First-principles data

chlorine incorporated in place of oxygen in an amorphous InGaZnO₄ network quenched at 270 kelvin per picosecond, O site originally coordinated by two Ga at 1.90 and 2.04 Å and two In at 2.12 and 2.30 Å by hybrid DFT (HSE06) (remark: a learned potential made the glass; not checked against measurements; one site in one model; includes a lasting rearrangement of the glass) -> energy of reaction of ½Cl₂ with the oxygen vacancy of charge 0 to give a filled site of charge +1 (Fermi level at the bottom of the conduction band, negative if energetically favourable) -1.57 eV, energy of reaction of ½Cl₂ with the oxygen vacancy of charge +2 to give a filled site of charge +1 (Fermi level at the bottom of the conduction band, negative if energetically favourable) -0.43 eV